{"formula": "In-Ga-O in the amorphous phase (In:Ga at. ratio 1:1)", "case": "O atom (bonded to 1 In and 2 Ga; 3.89 Å from the defect) at interstitial H (charge +1; as a hydroxyl; nearest metals Ga at 2.5 Å, In at 2.6 Å, In at 2.9 Å, Ga at 3.1 Å and Ga at 3.2 Å)", "xc": "r²SCAN", "remark": "not checked against measurements; a learned potential made the glass; without the cell's charged background, about 0.2 eV higher per unit of positive charge; with the core hole its sign may differ", "initial-state oxygen 1s core-electron binding energy minus its mean value in the film without defects [eV]": 0.42, "initial-state oxygen 1s core-electron binding energy minus that of the same atom without the defect [eV]": 0.18}
{"formula": "ordered Hf0.5Zr0.5O2", "sg": "Pc, monoclinic", "case": "H in an interstitial position complexed with Hf-site W, net spin moment: 1 μB for charge -2, 0 μB for charge -3, metastable defect configuration for charge -2", "xc": "r²SCAN", "remark": "the host also self-traps holes; such energies were too low in their lab check", "photon energy of vertical emission on hole capture at charge -3, if radiative [eV]": 3.14}
{"formula": "gaseous CoH(cod)", "case": "name: (1,5-cyclooctadiene)hydridocobalt", "xc": "PBE0-D3(BJ)//ωB97X-D3(BJ)", "remark": "the singlet is spin-contaminated, so the true gap may differ much; a ground state's spin is unsure", "ΔE(triplet → singlet) excluding zero-point energy [eV]": 0.51}
{"formula": "second intermediate of In–O bond scission in In(OH)2(H2O)–OIn(OH)2(H2O) (In2O3 cluster model) by aqueous HF together with H3O⁺", "case": "3 further explicit waters, etchant at 1 mol/L, its parts already together, a path on which the metal first binds the new group; at this point: with the bond whole and a new group other than water on the metal", "xc": "B3LYP-D4/C-PCM", "indium–oxygen separation along the bond to the leaving group [angstrom]": 2.437, "indium–fluorine distance in the new bond [angstrom]": 2.076, "angle between the newly bound group and the leaving group at the reaction center [°]": 172}